DFT results

With r2SCAN meta-GGA, we obtain for SrPt2ZnSi2 (P-3m1) a quadrupole coupling size (Zn) of 8.60 MHz, a highest NQR line (Zn) of 2.58 MHz, a field gradient Vzz (Si) of 3.09 ×10²¹ V/m² and a field gradient's asymmetry (Si) of 0.00.
Calculations on CaNb4O11 (P6322) with r2SCAN meta-GGA yield a mean Bader charge (Ca) of 1.67 e, a mean Bader charge (Nb) of 2.92 e and a mean Bader charge (O) of -1.21 e.